Computed values

La2 N1 Sn1 (space group R3̄m)
functional: BEEF-vdW
ΔH_f: -1.0 eV/atom